Simulation summary

At the r²SCAN level, CaMgFe6O10 in Amm2, No. 38 (remark: doubtful: the cell and its end members may not have kept one structure) shows an energy of mixing ΔE_mix (reference states: CaFe3O5 and MgFe3O5, both in space group Cmcm) of 7.346 meV atom⁻¹.